Calculated properties

Task: estimate the DFT-PBEsol result for ScZrIn in I4mm.
Answer: mean density of states in a window of roughly ±0.2 eV centred on EF 0.712 states/eV per atom, mean carrier speed at the Fermi energy 3.511 10⁵ m/s, Hill shear modulus 39.99 GPa, Young's modulus (Voigt–Reuss–Hill average) 103.8 GPa, elastic stiffness constant C11 135.1 GPa and elastic stiffness constant C12 43.35 GPa

Task: estimate the r2SCAN+D4 result for the (11-20) face of Ba2AuN in R3m (slab thickness = 4.0 Å).
Answer: ionization potential (IP) 2.75 eV